{"compound": "beta-gallium sesquioxide", "space_group": "No. 12", "system": "V_O–Ge_Ga complex", "method": "HSE", "complex binding energy (> 0 is attractive) for Ge_Ga⁺¹ + V_O⁰ + 2 e⁻ → (Ge_Ga–V_O)⁻¹ [eV]": 0.45}
{"compound": "alpha-Al2O3", "space_group": "R-3c", "system": "Cl on O's site next to Hf on Al's site", "method": "r²SCAN", "remark": "Cl_O–Hf_Al(0) is lower with its parts further apart", "complex binding energy (> 0 is attractive) for Cl_O⁺¹ + Hf_Al⁻¹ → (Cl_O–Hf_Al)⁰ [eV]": 0.76}
{"compound": "alpha-quartz silicon(IV) oxide", "space_group": "No. 154", "system": "V_O–N_O complex", "method": "PBE0", "complex binding energy (> 0 is attractive) for N_O⁻¹ + V_O⁰ → (N_O–V_O)⁻¹ [eV]": 0.15}
{"compound": "rhombohedral lanthanum aluminium oxide", "space_group": "No. 167", "system": "V_O–Ca_La complex", "method": "PBE0", "remark": "a level of Ca_La–v_O may be missing", "complex binding energy (> 0 is attractive) for Ca_La⁰ + V_O⁺² → (Ca_La–V_O)⁺² [eV]": 0.20, "complex binding energy (> 0 is attractive) for Ca_La⁻¹ + V_O⁺² → (Ca_La–V_O)⁺¹ [eV]": 0.43, "complex binding energy (> 0 is attractive) for Ca_La⁻¹ + V_O⁺¹ → (Ca_La–V_O)⁰ [eV]": 0.15, "complex binding energy (> 0 is attractive) for Ca_La⁻¹ + V_O⁰ → (Ca_La–V_O)⁻¹ [eV]": -0.08}
{"compound": "monoclinic ZrO2", "space_group": "P21/c", "system": "Ca on Zr's site next to N on O's site", "method": "HSE", "remark": "the host may rearrange around N_O(+3)", "complex binding energy (> 0 is attractive) for Ca_Zr⁻² + N_O⁺³ → (Ca_Zr–N_O)⁺¹ [eV]": 2.08}
{"compound": "monoclinic HfO2", "space_group": "P21/c", "system": "Nb on Hf's site next to interstitial O", "method": "HSE", "remark": "the host may rearrange around Nb_Hf–O_i(-3)", "complex binding energy (> 0 is attractive) for Nb_Hf⁻¹ + O_i⁻² → (Nb_Hf–O_i)⁻³ [eV]": -0.07}
{"compound": "α-germanium", "system": "Ga_Ge–Ga_Ge complex", "method": "HSE", "complex binding energy (> 0 is attractive) for Ga_Ge⁻¹ + Ga_Ge⁻¹ + 2 h⁺ → (Ga_Ge–Ga_Ge)⁰ [eV]": -0.27, "complex binding energy (> 0 is attractive) for Ga_Ge⁻¹ + Ga_Ge⁻¹ + h⁺ → (Ga_Ge–Ga_Ge)⁻¹ [eV]": -0.32}
{"compound": "C", "space_group": "Fd-3m", "system": "As on C's site next to As on C's site", "method": "HSE", "remark": "As_C–As_C(-2) is lower with its parts further apart", "complex binding energy (> 0 is attractive) for As_C⁰ + As_C⁰ + 2 e⁻ → (As_C–As_C)⁻² [eV]": 1.16}
{"compound": "2H-MoS2", "space_group": "P63/mmc", "system": "Nb on Mo's site next to P on S's site", "method": "HSE", "complex binding energy (> 0 is attractive) for Fermi energy at the valence band edge [eV]": -0.10, "complex binding energy (> 0 is attractive) for neutral defects [eV]": -0.10}
{"compound": "alpha-quartz GeO2", "space_group": "P3121", "system": "P on Ge's site next to Y on Ge's site", "method": "HSE", "remark": "Y_Ge can rearrange into a lower defect", "complex binding energy (> 0 is attractive) for Fermi energy at mid-gap [eV]": 1.35}
{"compound": "diamond cubic elemental silicon", "system": "C_i–C_i complex", "method": "HSE", "complex binding energy (> 0 is attractive) for C_i⁰ + C_i⁰ → (C_i–C_i)⁰ [eV]": 3.27}
{"compound": "zinc-blende GaAs", "space_group": "F-43m", "system": "Ga on As's site next to Se on As's site", "method": "HSE", "complex binding energy (> 0 is attractive) for Fermi energy at the valence band edge [eV]": -0.07, "complex binding energy (> 0 is attractive) for Fermi energy at mid-gap [eV]": 0.55, "complex binding energy (> 0 is attractive) for Fermi energy at the conduction band edge [eV]": 0.59, "complex binding energy (> 0 is attractive) for neutral defects [eV]": 1.27}
{"compound": "h-BN", "space_group": "P63/mmc", "system": "C on N's site next to a vacancy of N", "method": "HSE", "complex binding energy (> 0 is attractive) for C_N⁰ + V_N⁺¹ → (C_N–V_N)⁺¹ [eV]": 0.27}